DD-r2SCAN run on wurtzite GaN in P63mc, hexagonal, tantalum at the gallium position, net magnetization 0 μB (q = +2), 1 μB (q = +1) (remark: such barriers missed their lab check, and real ones can be far lower) finished: classical capture barrier from the configuration-coordinate curves (electron capture at charge +2) = 0.01 eV, Marcus capture barrier (electron capture at charge +2) = 0.01 eV, classical capture barrier from the configuration-coordinate curves (hole capture at charge +1) = 2.27 eV, Marcus capture barrier (hole capture at charge +1) = 2.29 eV
RPBE ΔSCF on r2SCAN+rVV10 geometries run on bare RuAl(110) surface, surface Ru atom (bonded to H, 6 Al and 4 Ru, and to C of the adsorbate; 0.1 Å above the adsorbate-free surface's top heavy atom) beside intact adsorbed C2H4, adsorption density 1.00 nm⁻² (remark: its lab check passed, but had no case like this) finished: core-level Ru 3d5/2 binding-energy shift (relative to the substrate's own line) = 0.03 eV
PBE0-D3(BJ) run on gas-phase reaction As(OiPr)3 → AsH(OiPr)2 + Me2CO (remark: not checked against measurements) finished: reaction enthalpy at 298 K = 95.4 kJ/mol, reaction entropy at 298 K and 1 bar = 191 J/(mol K)
rev-vdW-DF2 run on the reaction SiH2F2* → SiH2F* + F* on Si-terminated CoSi2(111) finished: Si-F distance in the transition state (breaking bond) = 1.82 Å, magnitude of the transition state's imaginary frequency (rigid slab) = 173 cm-1, net Bader charge on the adsorbate in the transition state = -0.36 e, zero-point correction to the forward barrier = -0.04 eV